Calculated properties

formula  space group  case  method  result
hexagonal Ir$_3$Ca$_5$O$_{12}$  P$\bar{6}$2m  Hf at the Ir position, 1/6 substitution  SCAN  density of states within about 0.4 eV of the Fermi level 0.524 states/eV per atom
GeSi8C  Imm2  As substituting for Si (site 5 of 8), 1 in 40  r2SCAN+SOC  density of states within about 0.4 eV of the Fermi level 0.128 states/eV per atom
trigonal Pt$_2$Rh$_3$Ru$_5$  P3m1  -  GGA-PBEsol  density of states within about 0.4 eV of the Fermi level 1.151 states/eV per atom; shear modulus (Hill average) 130.2 GPa; Young's modulus (Hill average) 343.1 GPa; elastic constant C11 538.8 GPa; elastic constant C12 203.3 GPa; elastic constant C13 200.7 GPa
monoclinic Al$_4$CuNiRu$_2$  Cm  -  GGA-PBEsol  density of states within about 0.4 eV of the Fermi level 0.355 states/eV per atom
ZrPd6Si4  P-6m2  Pt substituting for Pd (11-fold site), 1 in 36  rev-vdW-DF2  density of states within about 0.4 eV of the Fermi level 0.399 states/eV per atom
triclinic CdZnZr$_4$O  P$\bar{1}$  -  GGA-PBEsol  density of states within about 0.4 eV of the Fermi level 0.804 states/eV per atom; energy of mixing from Zr4Zn2O and Zr4Cd2O in the C2/m structure 16.82 meV/atom
monoclinic Bi$_6$Y$_5$La  C2/m  Ge at the Bi position (site 2 of 2), 1/18 substitution  GGA-PBEsol  density of states within about 0.4 eV of the Fermi level 0.224 states/eV per atom
cubic InPdTi$_6$  Pm$\bar{3}$  Co at the Pd position, 1/4 substitution  r2SCAN+rVV10  density of states within about 0.4 eV of the Fermi level 1.191 states/eV per atom
monoclinic BiSn$_3$In$_4$Au$_4$  Pm  -  GGA-PBEsol  density of states within about 0.4 eV of the Fermi level 0.426 states/eV per atom; shear modulus (Hill average) 11.98 GPa; Young's modulus (Hill average) 33.77 GPa; highest zone-centre vibration of the computed cell 152.8 cm⁻¹; energy of mixing from AuInBi and AuInSn in the R-3m structure 1.961 meV/atom; Poisson's ratio (Hill average) 0.410
tetragonal ruthenium dioxide  P4$_2$/mnm  C at the O position, 1/16 substitution  HISS  density of states within about 0.4 eV of the Fermi level 0.053 states/eV per atom
Ba2Pd4Zn3Ga  P-4m2  neutral Zn vacancy (4-fold site), 30-atom cell  GGA-PBEsol  density of states within about 0.4 eV of the Fermi level 0.433 states/eV per atom
Pt2In3  P-3m1  Mn substituting for Pt, 1 in 12  HSE12s  density of states within about 0.4 eV of the Fermi level 0.225 states/eV per atom; spin polarisation near the Fermi level -2.42 %; net spin moment of the cell 4.287 μB; largest spin moment on one atom 4.501 μB